[SCAN] chalcopyrite copper aluminum diselenide: ΔEf = -0.72 eV per atom
[r2SCAN+D3(BJ)-ATM] AlCuPd2 [I4/mmm]: ΔEf = -0.64 eV per atom